Relaxed structures from a DFT study of interstitial H in amorphous Al-Sn-Zn oxide (Al:Sn:Zn = 1:2:4)

They can include metastable forms and reference structures, such as a clean host or a free molecule. Learned potentials proposed many of the starting structures, and made any amorphous part.

A periodic cell (Al10HO95Sn20Zn40, charge -1), relaxed in r2SCAN:
166
Lattice="12.6538 0 0 0 12.6538 0 0 0 12.6538" pbc="T T T"
Sn 9.147 4.527 0.038
O 9.383 6.712 0.132
Sn 3.585 6.072 0.234
Al 12.426 9.408 0.237
Sn 3.532 12.117 0.165
O 8.073 11.948 0.564
O 3.369 1.395 0.73
Zn 11.536 6.397 0.763
O 6.621 8.926 0.801
Zn 6.384 1.155 0.989
O 1.471 3.419 1.098
O 10.931 4.586 1.072
O 3.687 7.977 1.131
O 12.558 10.867 1.215
O 5.296 12.221 1.168
O 5.515 2.898 1.31
O 5.344 5.942 1.277
O 12.2 8.063 1.334
O 2.788 10.683 1.311
Sn 9.439 0.697 1.378
O 0.058 0.94 1.448
Sn 12.178 2.951 1.424
O 9.406 9.68 1.385
O 2.077 5.919 1.503
Sn 8.553 7.914 1.508
Zn 6.599 10.853 1.498
Al 6.227 4.444 1.743
O 8.052 4.503 1.831
Sn 5.351 7.892 2.219
O 10.495 2.18 2.326
Zn 3.682 2.255 2.425
O 7.867 1.321 2.534
Al 1.653 4.523 2.59
O 10.255 12.11 2.765
Sn 12.338 12.124 2.833
Zn 9.003 3.148 2.945
O 9.753 7.015 2.858
O 7.164 7.422 2.862
Zn 2.384 7.195 2.965
Zn 12.534 8.773 3.007
O 5.072 9.77 3.025
Zn 9.206 10.544 3.144
O 0.124 3.716 3.2
Sn 3.125 10.553 3.222
O 3.168 3.895 3.276
O 7.279 11.147 3.42
O 6.082 4.668 3.535
O 1.697 11.923 3.527
Zn 7.889 5.68 3.587
O 1.89 8.989 3.586
O 4.205 7.187 3.807
O 1.359 5.798 3.949
O 12.083 10.406 4.01
Zn 4.347 5.276 4.207
Sn 7.559 0.342 4.341
H 11.174 10.219 4.328
O 3.227 1.428 4.35
O 12.424 0.654 4.481
O 6.121 1.665 4.642
Zn 12.36 2.595 4.614
O 8.5 3.895 4.617
O 12.162 7.728 4.603
Al 5.886 10.454 4.604
O 9.578 9.438 4.659
Sn 10.102 7.46 4.787
O 4.137 11.172 4.865
Zn 6.536 3.5 5.034
O 10.948 5.537 5.033
Al 0.033 6.061 5.032
Zn 2.757 3.187 5.224
Sn 1.674 0.458 5.253
O 8.297 6.574 5.273
Zn 1.296 8.979 5.414
O 9.133 0.438 5.462
Zn 4.74 0.612 5.468
O 6.182 8.939 5.472
Zn 4.279 7.919 5.737
O 6.444 11.873 5.658
O 11.007 2.826 5.876
O 3.65 4.653 5.893
Al 6.963 7.432 6.026
O 1.184 2.313 6.069
Sn 9.717 4.359 6.132
O 5.507 6.511 6.301
O 1.265 11.556 6.402
Al 10.026 1.486 6.501
O 2.939 8.99 6.538
Zn 9.463 9.862 6.554
O 0.392 6.116 6.743
O 10.173 7.874 6.831
Sn 11.966 11.013 6.821
O 6.271 3.793 6.883
O 0.231 9.188 6.939
Zn 3.36 10.99 6.881
O 3.554 0.444 6.978
O 8.979 2.697 7.266
Sn 4.787 4.984 7.525
Zn 11.963 7.552 7.546
O 11.166 0.656 7.59
O 7.614 7.771 7.605
Zn 6.793 11.872 7.563
O 9.652 5.361 7.811
O 8.116 10.434 7.78
O 5.155 10.622 7.846
Zn 0.12 2.225 7.852
Zn 7.142 2.545 8.015
Zn 1.595 5.825 8.126
Zn 6.417 9.142 8.132
Zn 1.768 9.02 8.232
O 3.407 6.336 8.259
Al 9.103 7.024 8.27
O 3.782 3.367 8.443
O 6.782 0.775 8.682
O 1.381 1.005 8.693
Sn 3.276 1.467 8.798
O 11.769 3.466 8.922
O 12.046 10.979 8.935
O 2.515 10.627 9.04
Zn 9.733 3.568 9.079
O 0.483 7.885 9.196
O 10.085 8.23 9.35
O 5.635 5.482 9.388
Zn 8.798 9.805 9.445
Sn 10.761 12.583 9.433
O 7.729 3.537 9.592
Sn 4.415 10.633 9.739
O 4.345 0.087 9.844
O 8.272 6.422 9.794
Zn 4.432 7.004 9.792
Zn 1.192 12.051 9.84
O 1.356 4.979 9.862
O 5.369 8.742 9.87
Zn 11.803 9.217 9.918
O 9.674 1.566 9.966
Al 6.096 0.267 10.219
Zn 3.081 4.17 10.162
Al 7.176 5.111 10.182
O 9.404 11.43 10.26
O 6.336 11.2 10.452
Sn 12.214 4.426 10.643
O 12.213 0.349 10.677
O 3.057 2.272 10.749
O 10.184 4.379 10.936
Zn 1.144 7.201 10.943
Zn 8.006 2.21 10.978
Zn 9.278 7.484 11.024
O 3.122 7.172 11.268
O 8.338 9.258 11.339
O 6.272 1.435 11.541
Zn 10.826 1.759 11.514
Zn 6.389 9.467 11.511
O 12.314 6.163 11.629
O 11.122 9.676 11.728
O 4.092 10.46 11.715
O 1.867 12.465 11.738
O 4.029 4.502 11.815
O 1.078 9.042 11.804
O 12.397 2.815 11.935
O 7.318 4.762 11.926
Zn 4.595 2.649 12.122
Sn 9.465 10.778 12.213
Zn 1.788 2.062 12.254
Zn 2.84 9.155 12.485
Zn 0.021 12.348 12.512
O 10.549 12.534 12.584
O 9.098 2.349 12.651

A periodic cell (Al10HO95Sn20Zn40, charge -1), relaxed in HSE06:
166
Lattice="12.6538 0 0 0 12.6538 0 0 0 12.6538" pbc="T T T"
O 9.094 2.347 0.002
Sn 9.149 4.519 0.036
O 9.369 6.715 0.136
Sn 3.591 6.067 0.238
Al 12.421 9.403 0.244
Sn 3.533 12.119 0.176
O 8.095 11.942 0.567
O 3.386 1.389 0.734
Zn 11.534 6.394 0.739
O 6.615 8.929 0.801
Zn 6.382 1.162 0.983
O 1.456 3.409 1.104
O 10.925 4.579 1.06
O 3.696 7.967 1.127
O 5.306 12.22 1.141
O 12.563 10.862 1.217
O 5.517 2.906 1.313
O 5.34 5.939 1.278
O 12.181 8.063 1.337
O 2.812 10.691 1.327
Sn 9.445 0.693 1.379
Sn 12.171 2.949 1.422
O 9.385 9.672 1.38
O 0.042 0.939 1.452
O 2.097 5.902 1.504
Sn 8.556 7.908 1.51
Zn 6.608 10.858 1.495
Al 6.226 4.447 1.751
O 8.048 4.5 1.821
Sn 5.35 7.895 2.212
O 10.486 2.183 2.308
Zn 3.681 2.264 2.424
O 7.876 1.301 2.537
Al 1.641 4.517 2.588
O 7.157 7.411 2.829
O 10.262 12.107 2.753
Sn 12.334 12.117 2.823
Zn 8.983 3.14 2.937
O 9.733 7.022 2.874
Zn 2.394 7.18 2.967
Zn 12.53 8.77 3.011
O 5.061 9.757 3.033
Zn 9.209 10.544 3.141
O 0.109 3.714 3.192
Sn 3.12 10.543 3.231
O 3.147 3.888 3.287
O 7.276 11.15 3.423
O 6.086 4.662 3.538
O 1.689 11.905 3.526
Zn 7.888 5.687 3.589
O 1.895 8.981 3.584
O 4.215 7.18 3.797
O 1.337 5.799 3.939
O 12.078 10.41 3.998
Zn 4.347 5.266 4.203
Sn 7.551 0.334 4.341
H 11.179 10.224 4.331
O 3.214 1.413 4.357
O 12.426 0.652 4.451
O 6.128 1.655 4.641
Zn 12.345 2.59 4.607
O 8.51 3.909 4.617
O 12.147 7.728 4.603
Al 5.882 10.453 4.601
O 9.589 9.438 4.656
Sn 10.094 7.463 4.793
O 4.135 11.172 4.854
Zn 6.549 3.492 5.04
O 10.94 5.545 5.045
Al 0.021 6.068 5.029
Sn 1.654 0.458 5.224
Zn 2.747 3.184 5.232
O 8.287 6.599 5.268
Zn 1.305 8.972 5.417
O 9.118 0.456 5.455
Zn 4.732 0.608 5.462
O 6.178 8.94 5.47
Zn 4.291 7.932 5.725
O 6.441 11.87 5.653
O 10.996 2.823 5.872
O 3.676 4.634 5.894
Al 6.958 7.438 6.037
O 1.173 2.298 6.054
Sn 9.722 4.354 6.129
O 5.505 6.524 6.327
O 1.254 11.594 6.405
Al 10.016 1.487 6.502
O 2.942 9.001 6.533
Zn 9.452 9.862 6.547
O 0.404 6.13 6.731
O 10.175 7.877 6.827
Sn 11.971 11.023 6.821
O 6.264 3.789 6.887
O 0.234 9.207 6.934
Zn 3.366 11.01 6.893
O 3.583 0.453 7.003
O 8.98 2.704 7.26
Sn 4.794 4.98 7.528
Zn 11.974 7.564 7.533
O 11.148 0.659 7.597
O 7.618 7.782 7.607
Zn 6.785 11.866 7.566
O 9.649 5.364 7.79
O 8.116 10.434 7.789
Zn 0.12 2.213 7.858
O 5.153 10.623 7.863
Zn 7.147 2.549 8.023
Zn 1.592 5.807 8.126
Zn 1.765 9.046 8.229
Zn 6.417 9.143 8.152
O 3.41 6.301 8.275
Al 9.108 7.026 8.258
O 3.797 3.36 8.446
O 6.779 0.773 8.687
O 1.404 1.027 8.705
Sn 3.295 1.472 8.798
O 11.77 3.466 8.93
O 12.03 10.986 8.924
O 2.526 10.64 9.047
Zn 9.74 3.572 9.079
O 0.489 7.901 9.194
O 10.088 8.229 9.346
O 5.65 5.479 9.385
Zn 8.829 9.812 9.444
Sn 10.766 12.585 9.435
O 7.742 3.537 9.593
Sn 4.417 10.645 9.747
O 4.346 0.094 9.845
O 8.28 6.42 9.778
Zn 4.436 6.994 9.798
O 1.341 4.953 9.854
O 5.355 8.752 9.88
Zn 11.8 9.225 9.918
Zn 1.21 12.081 9.853
O 9.681 1.556 9.967
Al 6.091 0.268 10.22
Zn 3.078 4.167 10.16
Al 7.19 5.11 10.172
O 9.425 11.432 10.27
O 6.322 11.205 10.462
Sn 12.213 4.411 10.648
O 12.212 0.339 10.675
O 3.068 2.272 10.748
O 10.191 4.375 10.946
Zn 1.143 7.203 10.941
Zn 8.013 2.206 10.975
Zn 9.258 7.484 11.019
O 3.124 7.153 11.278
O 8.346 9.269 11.34
O 6.277 1.436 11.535
Zn 10.82 1.755 11.519
Zn 6.398 9.462 11.505
O 12.325 6.142 11.621
O 11.124 9.686 11.736
O 4.06 10.484 11.707
O 4.021 4.506 11.82
O 1.076 9.029 11.826
O 1.87 12.483 11.763
O 12.389 2.815 11.941
O 7.34 4.771 11.913
Zn 4.6 2.656 12.116
Sn 9.47 10.778 12.215
Zn 1.8 2.051 12.258
Zn 2.842 9.159 12.495
Zn 0.015 12.348 12.517
O 10.545 12.534 12.587

A periodic cell (Al10O95Sn20Zn40), relaxed in r2SCAN:
165
Lattice="12.6538 0 0 0 12.6538 0 0 0 12.6538" pbc="T T T"
Sn 9.15 4.444 0.043
Zn 0.147 12.233 0.097
O 9.336 6.698 0.229
Sn 3.661 6.119 0.286
Sn 3.567 12.192 0.269
Al 12.483 9.312 0.419
O 8.234 11.952 0.462
O 3.418 1.466 0.764
Zn 11.457 6.46 0.835
O 1.404 3.542 0.946
O 11.018 4.581 0.943
O 6.641 8.995 0.871
Zn 6.475 1.224 0.965
O 5.403 12.269 1.141
O 3.707 8.028 1.199
Sn 9.537 0.706 1.277
O 5.562 2.943 1.328
O 5.415 6.018 1.301
Sn 12.193 2.912 1.373
O 2.794 10.775 1.415
O 2.089 5.975 1.475
O 9.453 9.715 1.486
O 12.6 10.757 1.452
Zn 6.749 10.939 1.511
O 0.135 0.916 1.607
Sn 8.555 7.972 1.59
O 12.216 8.023 1.563
Al 6.287 4.497 1.722
O 8.105 4.489 1.844
O 10.518 2.2 2.274
Sn 5.362 7.97 2.293
O 7.943 1.277 2.481
Zn 3.854 2.328 2.452
Al 1.636 4.556 2.523
O 10.307 12.157 2.733
O 9.722 7.001 2.938
Zn 2.32 7.26 2.946
O 7.163 7.474 2.946
Zn 8.975 3.072 2.952
Sn 12.357 12.16 3.006
O 5.042 9.828 3.097
O 0.226 3.569 3.161
O 3.174 3.974 3.198
Zn 12.468 9.009 3.172
Zn 9.449 10.545 3.321
Sn 3.089 10.563 3.34
O 7.333 11.137 3.433
O 6.106 4.706 3.521
Zn 7.946 5.706 3.58
O 1.835 9.021 3.709
O 1.74 12.035 3.657
O 4.16 7.247 3.836
O 1.255 5.816 3.878
Zn 4.375 5.338 4.146
Sn 7.646 0.315 4.308
O 3.395 1.545 4.345
O 11.93 10.591 4.278
O 6.256 1.681 4.62
O 8.494 3.909 4.585
Al 5.918 10.472 4.63
Zn 12.45 2.564 4.652
O 12.12 7.825 4.668
O 12.41 0.504 4.833
O 9.329 9.386 4.816
Sn 10.067 7.504 4.862
Zn 6.541 3.541 5.025
Al 0.017 6.146 5.038
O 4.143 11.206 4.952
Zn 2.772 3.323 5.14
O 10.97 5.609 5.12
O 8.296 6.515 5.347
O 9.251 0.417 5.394
Sn 1.936 0.584 5.37
Zn 4.888 0.692 5.507
O 6.158 8.951 5.516
Zn 1.264 8.597 5.6
O 10.973 2.927 5.71
O 6.495 11.893 5.677
O 3.655 4.771 5.841
Zn 4.262 7.927 5.781
O 1.259 2.4 6.048
Sn 9.671 4.41 6.104
Al 6.963 7.442 6.051
Sn 12.16 11.281 6.174
Al 10.1 1.559 6.371
O 5.505 6.547 6.372
O 1.432 11.715 6.523
O 2.883 8.941 6.638
O 0.573 6.518 6.673
Zn 9.22 9.749 6.706
Zn 3.384 10.918 6.844
O 3.599 0.59 6.939
O 6.21 3.745 6.88
O 10.133 7.85 6.919
O 0.143 9.489 6.944
O 9.011 2.681 7.217
O 11.341 0.825 7.421
O 10.607 11.021 7.432
Sn 4.753 4.997 7.516
O 7.616 7.771 7.633
Zn 11.92 7.814 7.563
Zn 6.712 11.854 7.604
O 9.622 5.306 7.84
Zn 0.135 2.224 7.911
O 5.066 10.62 7.887
Zn 7.175 2.534 7.986
O 7.923 10.375 7.968
Zn 6.362 9.103 8.217
Zn 1.528 6.068 8.256
Al 9.054 6.939 8.317
Zn 1.618 9.217 8.311
O 3.671 3.461 8.404
O 3.399 6.316 8.353
O 6.799 0.769 8.703
O 1.448 1.125 8.79
Sn 3.342 1.556 8.796
O 11.811 3.536 8.941
Sn 10.552 12.396 8.98
Zn 9.764 3.555 9.051
O 0.515 7.848 9.189
O 2.464 10.696 9.165
O 5.59 5.374 9.421
O 10.013 8.059 9.462
Zn 8.819 9.682 9.508
O 7.771 3.452 9.608
O 4.345 0.125 9.827
O 8.139 6.338 9.79
Zn 4.505 6.992 9.818
Sn 4.392 10.661 9.796
O 9.778 1.428 9.853
O 5.361 8.772 9.949
Zn 1.347 12.165 9.921
O 1.331 5.115 10.04
Al 6.088 0.292 10.245
Zn 3.108 4.265 10.171
Al 7.121 4.983 10.215
O 9.496 11.298 10.249
O 12.12 12.396 10.176
Zn 11.664 8.197 10.49
O 6.288 11.229 10.53
Sn 12.158 4.459 10.705
O 3.168 2.342 10.755
Zn 8.158 2.068 10.92
O 10.147 4.42 10.913
Zn 1.314 7.097 11.019
Zn 8.974 7.348 11.12
Zn 11.215 1.319 11.164
O 3.238 7.215 11.315
O 8.353 9.223 11.428
O 6.324 1.468 11.538
O 12.128 6.398 11.518
Zn 6.419 9.534 11.58
O 12.383 2.679 11.838
O 3.996 10.566 11.759
O 4.05 4.545 11.855
O 11.186 9.506 11.884
O 1.803 12.592 11.85
O 7.297 4.724 11.97
O 1.114 8.895 11.981
Zn 4.696 2.715 12.106
Zn 1.889 2.155 12.24
Sn 9.601 10.715 12.212
O 10.789 12.496 12.546
O 9.061 2.307 12.638
Zn 2.87 9.211 12.58
